First-principles data

r2SCAN run on HfTa5N3 [Cm] finished: magnetic moment = 0.0 μB per atom
r2SCAN run on Cs4HfZnBi2Te2 [Pccm, #49] finished: density ρ = 5.16 g/cm^3, E_compound − E_competing phases = 61 meV/atom, E_coh = 2.75 eV per atom
HSE06 run on HgCd3Sb4AsP3 [P21] finished: magnetic moment = 0.0 μB per atom
r2SCAN run on ZrCuSiAs-type LaZnAsO [P4/nmm] finished: volume = 19 Å3/atom
HSE06 run on SrMg2Al2N4 [P4/m, #83] finished: ε(0) = 17
r²SCAN+rVV10 run on Ru4GaGe3 [P4/mmm] finished: density ρ = 10.68 g/cm^3, E_compound − E_competing phases = 9 meV/atom, E_coh = 5.55 eV per atom, Fermi-level density of states = 0.21 per eV per atom
isotropic Eliashberg theory in r²SCAN run on CaNb2CN2 [P-3m1, #164] finished: isotropic Eliashberg Tc = 9.8 K
HSE06+D3 run on SiNF7 [R3m] finished: volume = 18 Å3/atom
r²SCAN+rVV10 run on PbSe2 [Pa-3, #205] finished: magnetic moment = 0.0 μB per atom
r²SCAN+rVV10 run on MgBe4Se5 [P2_1, #4] finished: E_f = -1.0 eV per atom
HSEsol run on Ir2SiSb2Te [P2_1, #4] finished: volume = 20 Å3/atom
r2SCAN run on breithauptite (NiSb) [P6_3/mmc, #194] finished: E_f = -0.3 eV per atom [measured: formation enthalpy -0.338 eV/atom]
Boltzmann equation in r²SCAN run on K10Zn4Ge4Se3S14 [Imm2, #44] finished: average phonon linewidth-to-frequency ratio at 300 K from the Boltzmann transport equation with r2SCAN = 8.34 %
r²SCAN+rVV10 run on GeBr2 [P2_1/m, #11] finished: bulk modulus B = 11 GPa
r²SCAN, of the electrons alone, at long wavelengths run on Ba2Zn5O7 [Cmc21] finished: double refraction = 0.027, refractive index n = 2.049
HSE06+D3 run on ScSb3Te6 [R-3m, #166] finished: calculated band gap = 0.7 eV
r²SCAN+U run on Ni(BrO3)2 [Pa-3, #205] (remark: the magnetic order is undecided) finished: magnetic moment = 0.2 μB per atom
HSEsol run on CdAu2SnS4 [P-1, #2] finished: E_f = -0.4 eV per atom
Boltzmann equation in r²SCAN+U run on Tl2TiO3 [Pnma, #62], temperature: 300 finished: average lattice thermal conductivity at 300 K (r2SCAN+U) = 1.00 W/m·K, κ_lat along the lowest-conductivity axis (T = 300 K, BTE, r²SCAN+U) = 0.56 W/m·K, κ_lat anisotropy ratio (max/min) at 300 K from BTE calculations using r2SCAN with a Hubbard U correction = 3.26, average phonon linewidth-to-frequency ratio at 300 K from the Boltzmann transport equation with r2SCAN+U = 6.96 %, κC/(κP + κC) at T = 300 K (r2SCAN+U phonon BTE) = 25.09 %
Boltzmann equation in r²SCAN run on Na3Li3As2 [P-3m1, #164] finished: off-diagonal share of the lattice thermal conductivity at 300 K from r2SCAN Boltzmann transport = 16.00 %, ratio of maximum to minimum directional lattice thermal conductivity at 300 K from the Boltzmann transport equation with the r2SCAN functional = 1.45, minimum over directions of the lattice thermal conductivity κl at 300 K from r2SCAN Boltzmann transport = 1.37 W/m·K, average phonon linewidth-to-frequency ratio at 300 K from the Boltzmann transport equation with r2SCAN = 3.80 %, Tr(κL)/3 (r2SCAN, T = 300 K) = 1.78 W/m·K
r2SCAN run on SrLa2Nb2WO12 [P2_1/c, #14] finished: magnetic moment = 0.0 μB per atom
r2SCAN run on G-phase MnAl12 (111) finished: surface energy = 1.2 J/m2
r²SCAN+rVV10 run on TlSbSiO5 (0001) [R-3, #148] finished: surface energy = 0.1 J/m2
r2SCAN run on InNb2O6 [P4_2/mnm, #136] finished: modulus of rigidity (G) = 90 GPa, modulus of elasticity in tension = 238 GPa